Simulation summary

The band of the torsion of OH bonded to Si (one mode per cell) at the reacting site before the step O-Hf(OMe)3* → O-HfH(OMe)2* + H2C=O (earlier: Hf(OMe)4 monomer binds at O-H and loses OMe as MeOH) on (101) surface of α-cristobalite SiO2 with 4.9 Q³ silanols/nm² (1.6 nm² cell) was studied in GGA-PBEsol (remark: not checked against measurements; rough, from few k-points), where its in-plane infrared intensity Ix + Iy per cell equals 24 km/mol.